Crystal  Case  Functional  Remark  d_min(Cl_ads-W_surf) [angstrom]
MoCl5 adsorbed on W(110), with half a layer of O in threefold hollows (2×1)  coverage 0.88 per nm², intact  rev-vdW-DF2  at best metastable, as a reacted form is lower in r2SCAN+rVV10  2.52
atomic Cl adsorbed on bare WC(0001), ending in W  coverage 1.14 per nm²  RPBE  -  2.52